DFT results

GeSe [R3m] by r²SCAN -> ΔE_f -0.17 eV per atom; vs observed: GeSe (Pnma): formation enthalpy -50.3 kJ/mol (298.15 K)
orthorhombic Cs₃Pt₂O₄ [Cmcm] by r²SCAN -> ΔE_f -1.19 eV per atom